Within CHGNet 0.3.0 (machine-learned potential), the (10-10) surface of PdNiSi [P-62m] (10.7 Å film) is found to have a surface energy of 1.01 J/m2.